Calculated properties

crystal	space group	theory	result	measured
C12H18MnO14S2	P-1	r²SCAN+U+rVV10	magnetization 0.13 T	-
Sc4PdAl	F-43m	r2SCAN	magnetization 0.079 T; spin polarization P at the Fermi energy 39 %	-
LaGd3V4O16	C222	r2SCAN	magnetization 0.24 T	-
FeNi2Rh	I4/mmm	r2SCAN	magnetization 1.35 T; spin polarization P at the Fermi energy -18 %	-
InPuSn2Br8	P2/m	r²SCAN+rVV10	magnetization 0.14 T	-
Rb3Ce2ScS6	C2/m	r²SCAN+rVV10	magnetization 0.070 T	-
LiTlNpSe3	Cmcm	r²SCAN+rVV10	magnetization 0.22 T	-
CoFeCrO4	P4_1	r²SCAN+U	magnetization 0.16 T	CoFeCrO4 (spinel, Fd-3m): saturation moment per atom 0.143 μB (4 K)
Cs2AcPu3O12	C2/m	r²SCAN+U	magnetization 0.18 T	-
Ti5Sn4	P6_3/mcm	r2SCAN	magnetization 0.058 T; spin polarization P at the Fermi energy -15 %	-
FeN2Se2	C2/m	r²SCAN+rVV10	magnetization 0.21 T; spin polarization P at the Fermi energy -37 %	-
RbCrSnTe3	P2_1/m	r²SCAN+rVV10	magnetization 0.17 T	-